single Cu_Ru defect in the first atomic layer of Al/Ru-terminated RuAl(110) by rev-vdW-DF2 => height of Cu relative to the top atomic plane of the clean surface -0.08 Å, shift of Cu from its lattice site 0.06 Å, Cu–Al nearest-neighbour distance 2.58 Å, Cu–Ru nearest-neighbour distance 2.91 Å, Bader charge on Cu -0.66 e, largest atomic displacement in the host lattice 0.05 Å